Simulation summary

Crystal, System, Theory, Remark, Result
hydrogen interstitial (H_i) in the vicinity of the SiO₂–4H-SiC(11̄00) interface, "d = 1.8 Å from interface 2 into a-SiO₂, bonding: 1 O (q = +1), 1 C (q = -1)", HSE06, "one site in one model; the H stays a proton, with its electrons on the stack's own atoms", "net spin moment (charge state 0) 1 μB; length of the H atom's shortest bond, to O (charge state 0) 0.969 Å; intrinsic atomic orbital (IAO) charge of the H atom (charge state 0) 0.39 e; largest Hirshfeld spin of one atom, on C (charge state 0) 0.58 μB"
interstitial Si near the interface of SiO2 on Si(001) (model 3), "distance to interface 1 = 1.0 Å, in a-SiO₂, CN(O) = 3 at q = +2, CN(H) = 1 and CN(Si) = 3 at q = 0", HSE06, one site in one model; the defect moves or rebonds away from this site, "net spin moment (charge state +1) 1 μB; length of the Si atom's shortest bond, to H (charge state +1) 1.478 Å; intrinsic atomic orbital (IAO) charge of the Si atom (charge state +1) 0.56 e; largest Hirshfeld spin of one atom, on Si (charge state +1) 0.61 μB"